Calculated properties

transition-state theory on optB88-vdW//r2SCAN+rVV10 predicts that pyridine adsorbed on a-Si3N4 with 4.3 NH2/nm² and 4.3 NH/nm² (lateral cell area 1.16 nm², under 10 Pa of gas) (remark: not checked against measurements; one patch of a glass that a learned potential made; the slab has a lower form) has a base-10 logarithm of the equilibrium fractional coverage of the intact adsorbate at 250 °C, without reactions of -6.5.